## SiS2-type BeBr₂
r²SCAN+rVV10 results
theoretical density: 3.57 g/cm3
energy above the lowest-energy combination of other phases: -1137 meV/atom
atomization energy per atom: 3.42 eV/atom
measured: density = 3.465 g/cm³ (orthorhombic, 298 K), cohesive energy = 3.13 eV per atom (heats of formation)

## LaSBr [#62]
r²SCAN results
theoretical density: 5.21 g/cm3
energy above the lowest-energy combination of other phases: 20 meV/atom
atomization energy per atom: 5.17 eV/atom
measured: LaSBr (CeSI type, orthorhombic, Pbca): density = 4.72 g/cm³ (X-ray density)

## Si₂TeO₇ [#2]
HSE results
calculated E_gap: 5.01 eV

## SnBr₂Cl₄ [#21]
GGA-PBE results
calculated E_gap: 0.12 eV

## Na₂Li₄Br₃Cl₃ [#8]
r²SCAN results
theoretical density: 2.31 g/cm3
atomization energy per atom: 3.25 eV/atom

## Ti₃B₂C₂ [#166]
GGA-PBEsol results
phonon contribution to the resistivity at T = 300 K along the best-conducting axis: 7.65 μΩ cm
electrical resistivity anisotropy ratio (max/min): 1.07
300 K nanowire resistivity for a square cross section 8 nm on a side: 40.2 μΩ cm

## L10 AgAu
r²SCAN results
mean atomic volume: 17.4 A^3/atom

## AlRhO₃ [#148], temperature: 300, grain: 20
Boltzmann equation in PET-MAD, on a structure that the potential relaxed and DFT didn't results
wave-like tunneling fraction of κL at 300 K from the Boltzmann transport equation with a machine learning potential: 1 %
relative contribution of four-phonon processes to the scattering of heat-carrying modes at 300 K, from the Boltzmann transport equation with a machine-learned potential: 3 %
phonon mean free path at 50% cumulative lattice thermal conductivity at 300 K (BTE, machine-learning potential): 97.3 nm
average lattice thermal conductivity at 300 K for a grain size of 20 nm (BTE, machine-learning potential): 7.32 W/m·K